Simulation summary

## C2H8CaN8O6 [C2/c, monoclinic]
r2SCAN+rVV10 results
average electron effective mass: 20.00 m_0

## K3Cr11S18 [C2/m, monoclinic]
DFT (r2SCAN) results
average electron effective mass: 4.20 m_0

## MnSc2PuO8 [Cmmm, orthorhombic]
DFT (r2SCAN) results
average electron effective mass: 1.60 m_0

## BaCu3O4 [Cmmm, orthorhombic]
DFT (r2SCAN) results
average electron effective mass: 1.10 m_0

## Ca2MgN2 [P21/c, monoclinic]
DFT (r2SCAN) results
average electron effective mass: 0.31 m_0

## TaO2 [I41/a]
DFT (r2SCAN) results
average electron effective mass: 0.68 m_0

## K2CuUCl8 [P2/m, monoclinic]
r2SCAN+U results
average electron effective mass: 3.50 m_0

## Fr3VCl6·4H2O [Immm]
r2SCAN+U results
average electron effective mass: 22.00 m_0

## K2GeS6O21 [P-3, trigonal]
DFT (r2SCAN) results
average electron effective mass: 2.90 m_0

## Tl3Y2PuS6 [C2/m]
r2SCAN+rVV10 results
average electron effective mass: 17.00 m_0

## NaBa2AgH6 [Fm-3m]
DFT (r2SCAN) results
average electron effective mass: 0.54 m_0

## CuIn2S3Cl [R-3m, rhombohedral]
DFT (r2SCAN) results
average electron effective mass: 0.24 m_0